First-principles data

r2SCAN+rVV10, against HSE06's band edges predicts that gallium at the carbon position in carbon dioxide (CO2) (space group Pa-3) (remark: relaxed again to a volume 8% smaller than its try's) has an EA − EV of 3.94 eV, a trap depth of the deepest defect level, relative to the nearest band edge of 3.94 eV, a defect-related photoluminescence (PL) peak energy of 3.74 eV and a classical barrier for nonradiative carrier capture of 3.31 eV.